At the HSE06 level, PdKRbTeO5 in P21/m, no. 11 shows a calculated band gap of 3.5 eV.

According to r²SCAN, half-Heusler PtHfGe (elements: metals) has an energy of the cheapest swap of two unlike atoms of 4.24 eV.

According to r²SCAN, IrRuY2 in P4/mmm, no. 123 has a shear modulus of 54 GPa and a Young's modulus of 142 GPa.

According to r²SCAN, a (100) slab of antiperovskite NiMn3N has a surface energy of 1.5 J/m2.

At the r²SCAN level, a (10-13) slab of Ir3Ru3V2 in P-6m2, no. 187 shows a surface energy of 2.8 J/m2.

According to r²SCAN, Ti36Si17BiN18 in P-6m2, no. 187 has a volume of 12 Å³/atom.

According to r²SCAN, CuBF4 in I-4, no. 82 has a density of 3.36 g/cm³, an energy above competing phases of 103 meV/atom and a cohesive energy of 4.60 eV/atom.

According to r²SCAN, Sc2CuKS4 in Cmcm, no. 63 has a formation energy of -1.8 eV/atom.

At the the study of a defect (r²SCAN, against HSE06's band edges, with one trapped carrier's self-interaction removed) level, Li on Zn's site in MgZn7O8 in Cm shows a dopant's formation energy in mid-gap of 0.77 eV.

In the lab, BeTe (F-43m) shows a cohesive energy of 661 kJ/mol (heats of formation). In the lab, BeTe (zincblende, F-43m) shows a density of 5.09 g/cm³ (calculated (X-ray) density). At the r²SCAN level, wurtzite BeTe in P63mc, no. 186 shows a density of 5.01 g/cm³, an energy above competing phases of 6 meV/atom and a cohesive energy of 3.49 eV/atom.

At the HSE06+D3 level, B15AsN16 in C2/m, no. 12 shows a formation energy of -1.2 eV/atom.

According to r²SCAN+rVV10, Zn6Sc2SrNa in R3m, no. 160 has a magnetic moment of 0.0 μB/atom.